Computed values

| formula | system | functional | remark | sphere-projected s population difference for the same atom (defective minus defect-free) |
|---|---|---|---|---|
| non-crystalline In-Ga oxide of metal composition In:Ga = 1:1 | In atom (with a share of the trapped electrons; neighbours O at 2.03, 2.11 and 2.27 Å; nearest metal In at 2.73 Å; 4.74 Å from the defect) at interstitial H (charge -1; as a hydroxyl; nearest metals Ga at 2.4 Å, Ga at 2.6 Å, Ga at 2.6 Å, In at 2.7 Å and In at 3.4 Å) | r2SCAN | a learned potential made the glass; metals trap two of the electrons, and in HSE06 such forms are almost never as stable as charge +1 | 0.09 |
| amorphous In-Zn oxide (In:Zn = 5:1) | In atom (with a share of the trapped electrons; neighbours O at 2.06, 2.22, 2.23 and 2.37 Å; nearest metal In at 2.93 Å; 1.95 Å from the defect) at an O vacancy holding one H (charge -1; as H on metal; the missing O was bonded to 3 In; nearest metals In at 1.7 Å, In at 1.9 Å, In at 2.3 Å, Zn at 3.0 Å and In at 3.8 Å) | r2SCAN | a learned potential made the glass; it may ionize in a larger cell; metals trap two of the electrons, and in HSE06 such forms are almost never as stable as charge +1 | 0.11 |
| non-crystalline In-Zn oxide of metal composition In:Zn = 1:5 | Zn atom (with a share of the trapped electrons; neighbours O at 1.95, 2.04 and 2.06 Å; nearest metal Zn at 2.46 Å; 1.81 Å from the defect) at an O vacancy (charge 0; the missing O was bonded to 4 Zn; nearest metals Zn at 1.7 Å, Zn at 1.7 Å, Zn at 1.8 Å, Zn at 2.4 Å and Zn at 3.2 Å) | r2SCAN | a learned potential made the glass | 0.05 |
| non-crystalline Ga-Zn oxide of metal composition Ga:Zn = 5:1 | Ga atom (with a share of the trapped electrons; neighbours O at 1.87, 1.97 and 2.02 Å; nearest metal Ga at 2.54 Å; 1.38 Å from the defect) at an O vacancy holding one H (charge -1; as H on metal; the missing O was bonded to 2 Ga and 1 Zn; nearest metals Ga at 1.4 Å, Ga at 1.8 Å, Zn at 2.8 Å, Ga at 3.2 Å and Ga at 3.3 Å) | r2SCAN | a learned potential made the glass; metals trap two of the electrons | 0.12 |
| amorphous indium gallium zinc oxide with an atomic ratio of In:Ga:Zn = 1:3:6 | Zn atom (with a share of the trapped electrons; neighbours O at 1.98, 2.09 and 2.12 Å; nearest metal Zn at 2.55 Å; 1.58 Å from the defect) at an O vacancy (charge 0; the missing O was bonded to 1 In, 1 Ga and 2 Zn; nearest metals Zn at 1.6 Å, Zn at 1.7 Å, In at 2.2 Å, Ga at 2.4 Å and Zn at 2.8 Å) | r2SCAN | a learned potential made the glass | 0.06 |
| non-crystalline Ga-Zn oxide of metal composition Ga:Zn = 1:2 | Zn atom (with a share of the trapped electrons; neighbours O at 2.08 and 2.21 Å; H at 1.69 Å; nearest metal Ga at 2.52 Å; 1.36 Å from the defect) at an O vacancy holding one H (charge -1; as H on metal; the missing O was bonded to 1 Ga and 2 Zn; nearest metals Zn at 1.4 Å, Ga at 1.6 Å, Zn at 2.3 Å, Zn at 3.2 Å and Zn at 3.3 Å) | r2SCAN | a learned potential made the glass; metals trap two of the electrons, and in HSE06 such forms are almost never as stable as charge +1 | 0.10 |
| amorphous indium gallium zinc oxide with an atomic ratio of In:Ga:Zn = 3:1:2 | In atom (with a share of the trapped electrons; neighbours O at 2.17, 2.26, 2.30 and 2.36 Å; nearest metal Zn at 2.75 Å; 2.96 Å from the defect) at interstitial H (charge -1; as a hydroxyl; nearest metals In at 2.5 Å, In at 2.6 Å, Zn at 2.6 Å, Zn at 2.7 Å and Zn at 2.7 Å) | r2SCAN | a learned potential made the glass; metals trap two of the electrons, and in HSE06 such forms are almost never as stable as charge +1; includes a lasting rearrangement of the glass | 0.18 |
| non-crystalline In2O3 | In atom (with a share of the trapped electrons; neighbours O at 2.11, 2.15, 2.24 and 2.38 Å; nearest metal In at 3.15 Å; 2.01 Å from the defect) at an O vacancy (charge 0; the missing O was bonded to 4 In; nearest metals In at 2.0 Å, In at 2.1 Å, In at 2.3 Å, In at 2.8 Å and In at 3.4 Å) | r2SCAN | a learned potential made the glass; the structure isn't a minimum in HSE06; it may ionize in a larger cell | 0.13 |